Computed values

* Pb2O3 (Pnma), (001) surface, 5.9 Å film: r2SCAN surface energy γ 0.39 J m⁻²
* AcCuF6 (R-3m): HSE06 largest atomic spin magnetic moment 1.223 μB
* Hf2Pt2S3Se5 (P3m1, no. 156), Zr on the Hf site (Zr_Hf) (site 2 of 2), 1 in every 8 substituted: PET-OMat-S+D3(BJ) (machine-learned potential) energy of substitution 0.02 eV
* BePb3S4 (P-43m, no. 215): r2SCAN ΔE_f -0.50 eV per atom